P63/mmc MoSe2(0001)/F-43m CdSe(110), fit 2; r2SCAN+rVV10; work of separation W_sep: 0.228 J/m^2; shortest interatomic distance across the interface: 3.34 Å; interfacial dipole: -0.0872 eV
TiNBr on MoSi2N4; r2SCAN+rVV10 with HSE06 band edges (remark: unreliable, as it has next to no gap); barrier height for electrons going from MoSi2N4 to TiNBr: -1.61 eV
bilayer with InSe on top of BiOBr; r2SCAN+rVV10 with HSE06 band edges; barrier height for electrons going from BiOBr to InSe: 0.774 eV
Fm-3m Pt(110) on P42/mnm RuIn3(101); r2SCAN+rVV10 (remark: this method failed a lab check: work of separation); work of separation W_sep: 3.85 J/m^2
interface of MgS with ZnSe on a (110) ZnSe substrate; HSE06+SOC; barrier height for electrons going from MgS to ZnSe: -0.594 eV; barrier height for holes going from MgS to ZnSe: -1.62 eV; calculated band gap of MgS: 4.54 eV; calculated band gap of ZnSe: 2.32 eV
I41/a SrAu2O4(100) on P63mc ZnO(10-10); r2SCAN+rVV10 with HSE06 band edges; barrier height for holes going from SrAu2O4 to ZnO: -0.209 eV; barrier height for electrons going from ZnO to SrAu2O4: 0.398 eV
Fdd2 Sr3As4(110) on Fd-3m Si(100), fit 2; r2SCAN+rVV10 with HSE06 band edges; barrier height for holes going from Sr3As4 to Si: -0.0761 eV; barrier height for electrons going from Si to Sr3As4: -0.0613 eV
PdSe2 monolayer on a Re(0001) electrode; r2SCAN+rVV10 with HSE06 band edges (remark: the sheet didn't stay whole; this method failed a lab check: a barrier's change between two contacts, against spectra); barrier height ΦBn: 1.31 eV; barrier height ΦBp: 0.939 eV
P63/mmc BN(0001)/Cmce Bi2TeO6(111); r2SCAN+rVV10; work of separation W_sep: 0.322 J/m^2; shortest interatomic distance across the interface: 1.63 Å; interfacial dipole: 0.667 eV
Zr6ZnTl [P4/mmm]; DFT-r2SCAN (remark: the crystal is unstable); −ΔE for reaction with Mg(s): 0.14 eV per Mg atom
Fm-3m CsH(100)/R-3c Al2O3(01-12); r2SCAN+rVV10; work of separation W_sep: 0.728 J/m^2; shortest interatomic distance across the interface: 1.64 Å; interfacial dipole: -1.94 eV
Pt(001) on top of Ti-terminated PbTiO3(100); r2SCAN+rVV10 (remark: this method failed a lab check: a work of adhesion's change between two substrates); work of separation W_sep: 1.37 J/m^2; metal–substrate work of adhesion Wa (not exceeding 2σ_metal): 1.37 J/m^2; Young's contact angle: 117 deg
Sc3CuSi2 [Pnma]; DFT-r2SCAN; atomic volume: 18 A^3/atom
Pm-3m BaZrO3(100) deposited on Fm-3m LaP(100), fit 2; r2SCAN+rVV10 with HSE06 band edges; barrier height for holes going from BaZrO3 to LaP: -3.13 eV; barrier height for electrons going from LaP to BaZrO3: 1.47 eV
P63/mmc Cd(0001)/Fm-3m Al(111); r2SCAN+rVV10; work of separation W_sep: 1.02 J/m^2; shortest interatomic distance across the interface: 2.91 Å; Φ(Cd) − Φ(Al): -0.242 eV
P63/mmc Ti3Al(10-10) on Pna21 BeSiN2(100); r2SCAN+rVV10 with HSE06 band edges (remark: this method failed a lab check: a barrier's change between two metals on one substrate); barrier height ΦBn: 2.44 eV; barrier height ΦBp: 4.06 eV
Cmcm TiSi2(010)/P42/mnm TaO2(110); r2SCAN+rVV10; work of separation W_sep: 2.10 J/m^2; shortest interatomic distance across the interface: 1.74 Å
Fm-3m Pb(110) on P42/mnm SnO2(110), fit 3; r2SCAN+rVV10 with HSE06 band edges (remark: this method failed a lab check: a barrier's change between two metals on one substrate); barrier height ΦBn: -0.320 eV; barrier height ΦBp: 3.17 eV
Immm LiC(011)/I4/mcm Ba3SiO5(001); r2SCAN+rVV10; work of separation W_sep: 0.531 J/m^2; shortest interatomic distance across the interface: 1.81 Å; interfacial dipole: 0.845 eV
Fm-3m Rb2S(110) deposited on F-43m GaAs(100), fit 2; r2SCAN+rVV10 with HSE06 band edges; barrier height for holes going from Rb2S to GaAs: -1.02 eV; barrier height for electrons going from GaAs to Rb2S: 0.631 eV
P4/mmm MnPd(001) on Fm-3m Cu(100); r2SCAN+rVV10; work of separation W_sep: 3.07 J/m^2; shortest interatomic distance across the interface: 2.40 Å; Φ(MnPd) − Φ(Cu): 0.0254 eV
R-3m RbLaO2(10-14)/Pm-3m SrTiO3(110), fit 2; r2SCAN+rVV10; work of separation W_sep: 0.550 J/m^2; shortest interatomic distance across the interface: 2.38 Å; interfacial dipole: -0.997 eV
bilayer with SnS on top of WSe2; r2SCAN+rVV10; interfacial binding energy (Eb): 19.0 meV Å⁻²; interlayer spacing: 3.42 Å; interfacial dipole: 0.0276 eV
C2/m NbAs2(001) on C2/c Ta2O5(100); r2SCAN+rVV10 with HSE06 band edges (remark: this method failed a lab check: a barrier's change between two metals on one substrate); barrier height ΦBn: 0.446 eV; barrier height ΦBp: 4.24 eV
interface of GaAs with MgSe0.0625S0.9375 on a (110) GaAs substrate; HSE06+SOC; barrier height for holes going from GaAs to MgSe0.0625S0.9375: 2.53 eV; calculated band gap of GaAs: 1.30 eV; calculated band gap of MgSe0.0625S0.9375: 4.34 eV
P42/mnm MnF2(100)/P2/c InNbO4(010); r2SCAN+rVV10; work of separation W_sep: 0.891 J/m^2; shortest interatomic distance across the interface: 2.07 Å; interfacial dipole: 0.958 eV
Fm-3m Ca(100) on P63/mmc CaIn2P2(10-12), fit 4; r2SCAN+rVV10; shortest interatomic distance across the interface: 2.78 Å; interfacial dipole: -1.48 eV
P63/mmc Nb2AlC(0001) on Fm-3m Cs2PbCl6(111); r2SCAN+rVV10 with HSE06 band edges (remark: this method failed a lab check: a barrier's change between two metals on one substrate); barrier height ΦBn: -0.467 eV; barrier height ΦBp: 2.89 eV
F-43m GaAs(110) deposited on Fm-3m RbF(100), fit 2; r2SCAN+rVV10 with HSE06 band edges; barrier height for holes going from GaAs to RbF: 2.28 eV; barrier height for electrons going from RbF to GaAs: -4.16 eV
I-42d AgGaS2(110) deposited on Fm-3m CaF2(110); r2SCAN+rVV10 with HSE06 band edges; barrier height for holes going from AgGaS2 to CaF2: 4.75 eV; barrier height for electrons going from CaF2 to AgGaS2: -2.47 eV
bilayer with SnS on top of PtTeSe; HSE06 with r2SCAN's spin-orbit shift; calculated band gap of PtTeSe: 1.13 eV; calculated band gap of SnS: 2.13 eV
Cu(111) on top of brookite-structured TiO2(110); r2SCAN+rVV10; interfacial separation: 1.93 Å